First-principles data

r2SCAN+U+rVV10 predicts that K2TlCrBr6 (space group P21/c) has an E above hull of 21 meV per atom, a density of 4.26 g/cm³ and a heat of formation with spin-orbit effects included of -1.348 eV per atom.
r2SCAN meta-GGA gives La3PdAl3Si2 (space group P-62m) a formation enthalpy of -0.73 eV per atom.
r2SCAN meta-GGA predicts that Na2PO3F (space group P2_12_12_1) has an average Bader charge of Na of 0.90 e, an average Bader charge of P of 3.86 e, an average Bader charge of O of -1.60 e and an average Bader charge of F of -0.87 e.
r2SCAN meta-GGA predicts that PbPt2O4 (space group P-1) has a shortest Pt–O distance of 1.98 Å and a shortest Pb–O distance of 2.40 Å.
r2SCAN meta-GGA predicts that TiNiGa (space group P-62m) has a formation enthalpy of -0.58 eV per atom.
r2SCAN+rVV10 gives SrIn2Cl4 (space group C2/m) a Vzz at the Sr nucleus of 2.22 ×10²¹ V/m², an EFG asymmetry parameter η at the Sr site of 0.53, a Sr quadrupolar coupling constant CQ (absolute value) of 16.4 MHz, a maximum strontium nuclear quadrupole resonance (NQR) frequency of 2.67 MHz, a Vzz at the In nucleus of -4.46 ×10²¹ V/m² and an EFG asymmetry parameter η at the In site of 0.59.
r2SCAN meta-GGA predicts that KTiS2 (space group R-3m) has a shortest Ti–S distance of 2.52 Å and a shortest K–S distance of 3.09 Å.
HSE06 hybrid DFT gives K2AgYbCl6 (space group R-3m) a computed direct gap Eg^dir of 2.55 eV.